Pb2NbTaO6 in P4/mmm, at 12 GPa by r2SCAN => (V − V_0)/V_0 -5.234 %